DFT (PBEsol) predicts that Ni₂PdPt₂Ru (P4mm, #99) has a computed band gap of 0.00 eV.
evGW0@r²SCAN predicts that GeO₄Zr (P4/nbm, #125) has a computed band gap of 5.71 eV.